First-principles data

Q: What does r2SCAN give for SrNiGe3 (space group I4mm)?
A: The electronic DOS in a window of about ±0.2 eV centered on the Fermi energy is 0.340 states/eV per atom.

Task: estimate the PBEsol result for BiMg6SbN (space group F-43m, No. 216) (+3% biaxial strain in the (001) plane).
Answer: electronic DOS in a window of about ±0.2 eV centered on the Fermi energy 0.340 states/eV per atom, E_strain 3.780 meV per atom and average of the two in-plane principal stresses (tension taken as positive) 1.210 GPa

Q: What does r2SCAN give for HgO (space group R3m) (on the lattice of CdO)?
A: The electronic DOS in a window of about ±0.2 eV centered on the Fermi energy is 0.084 states/eV per atom.

Task: estimate the LDA result for Co2Se3 (space group P21/m, No. 11).
Answer: electronic DOS in a window of about ±0.2 eV centered on the Fermi energy 0.757 states/eV per atom

Task: estimate the v2-sregTM result for PdTe5 (space group C2/m) (-1% biaxial strain in the (001) plane).
Answer: electronic DOS in a window of about ±0.2 eV centered on the Fermi energy 0.171 states/eV per atom

Q: What does WC give for Ga5CoU (space group P4/mmm, No. 123) (+0.5% biaxial strain in the (001) plane)?
A: The electronic DOS in a window of about ±0.2 eV centered on the Fermi energy is 0.648 states/eV per atom.

Q: What does LAK give for Co2PtTiSi4 (space group Pm, No. 6)?
A: The electronic DOS in a window of about ±0.2 eV centered on the Fermi energy is 0.482 states/eV per atom.

Q: What does PBEsol give for gamma AlTi (+2.25% uniaxial strain along [110], other dimensions held)?
A: The electronic DOS in a window of about ±0.2 eV centered on the Fermi energy is 0.941 states/eV per atom, the mean carrier speed at the Fermi energy is 3.566 10⁵ m/s, the E_strain is 4.053 meV per atom and the uniaxial stress (+ tensile, − compressive) is 3.974 GPa.

Q: What does PBEsol give for GaCo2La (space group P63/mmc, No. 194) (remark: doubtful)?
A: The electronic DOS in a window of about ±0.2 eV centered on the Fermi energy is 1.062 states/eV per atom.

Task: estimate the LDA result for AlPtNiRu (space group F-43m, No. 216).
Answer: electronic DOS in a window of about ±0.2 eV centered on the Fermi energy 1.455 states/eV per atom and mean carrier speed at the Fermi energy 1.602 10⁵ m/s

Task: estimate the PBEsol result for Mg2Y3In (space group Cmmm).
Answer: electronic DOS in a window of about ±0.2 eV centered on the Fermi energy 0.927 states/eV per atom

Task: estimate the rMS-RPBEl result for AuSb (space group P21/m, No. 11).
Answer: electronic DOS in a window of about ±0.2 eV centered on the Fermi energy 0.414 states/eV per atom and mean carrier speed at the Fermi energy 10.79 10⁵ m/s

Q: What does vdW-DF give for beta-Mo2N (+2.4% shear strain between [110] and [001])?
A: The electronic DOS in a window of about ±0.2 eV centered on the Fermi energy is 0.707 states/eV per atom.

Task: estimate the PBEsol result for Al6WTi (space group C2/m, No. 12).
Answer: electronic DOS in a window of about ±0.2 eV centered on the Fermi energy 0.243 states/eV per atom

Task: estimate the LDA result for Ni5Ir (space group P-62m, No. 189) (+1.5% biaxial strain in the (0001) plane, other dimensions held).
Answer: electronic DOS in a window of about ±0.2 eV centered on the Fermi energy 1.707 states/eV per atom, spin polarisation near the Fermi level -47.31 %, largest local spin magnetic moment μ_spin 0.681 Bohr magnetons, magnetocrystalline anisotropy energy (positive for an easy axis) 0.440 meV per atom, magnetocrystalline anisotropy energy density (positive for an easy axis) 6.343 MJ/m³ and atomic orbital magnetic moment (most magnetic element) 0.010 Bohr magnetons

Task: estimate the LDA result for SbBSe (space group R-3m) (+1.5% biaxial strain in the (0001) plane).
Answer: electronic DOS in a window of about ±0.2 eV centered on the Fermi energy 0.143 states/eV per atom

Q: What does LDA give for Bi3PtNi (space group P21/m, No. 11)?
A: The electronic DOS in a window of about ±0.2 eV centered on the Fermi energy is 0.512 states/eV per atom.

Q: What does PBEsol give for AlCu3Te4 (space group I-42m, No. 121) (+2% uniaxial strain along [001], other dimensions held)?
A: The electronic DOS in a window of about ±0.2 eV centered on the Fermi energy is 0.596 states/eV per atom, the E_strain is 2.129 meV per atom and the uniaxial stress (+ tensile, − compressive) is 1.422 GPa.

Q: What does LDA give for WPt5Pd2 (space group Fmmm)?
A: The electronic DOS in a window of about ±0.2 eV centered on the Fermi energy is 0.873 states/eV per atom.

Task: estimate the r2SCAN result for ZrFeSi (space group P4/nmm) (on the lattice of LuFeSi).
Answer: electronic DOS in a window of about ±0.2 eV centered on the Fermi energy 0.384 states/eV per atom, polycrystalline shear modulus in the Voigt-Reuss-Hill approximation 77.65 GPa, E_VRH 186.7 GPa, C11 221.8 GPa, C12 56.20 GPa and C13 51.88 GPa

Task: estimate the HSE06 result for GaZr2B (space group R-3m, No. 166) (-1% biaxial strain in the (11-20) plane).
Answer: electronic DOS in a window of about ±0.2 eV centered on the Fermi energy 0.358 states/eV per atom and mean carrier speed at the Fermi energy 5.752 10⁵ m/s

Task: estimate the PBEsol result for Ti2Sn (space group P63/mmc) (-2.4% biaxial strain in the (10-10) plane).
Answer: electronic DOS in a window of about ±0.2 eV centered on the Fermi energy 0.596 states/eV per atom, E_strain 16.25 meV per atom and average of the two in-plane principal stresses (tension taken as positive) -6.314 GPa

Q: What does TM give for Pt2VSe6 (space group P-3m1, No. 164) (on the lattice of VPt2S6)?
A: The electronic DOS in a window of about ±0.2 eV centered on the Fermi energy is 0.345 states/eV per atom, the spin polarisation near the Fermi level is 65.01 % and the largest local spin magnetic moment μ_spin is 1.368 Bohr magnetons.

Q: What does vdW-DF2 give for Fe4MnTi (space group F-43m, No. 216) (remark: doubtful)?
A: The electronic DOS in a window of about ±0.2 eV centered on the Fermi energy is 0.874 states/eV per atom, the spin polarisation near the Fermi level is 17.71 % and the largest local spin magnetic moment μ_spin is 3.313 Bohr magnetons.